First-principles data

Rb2CdZnF6 (Fm-3m) by AM05 => calculated bandgap 3.30 eV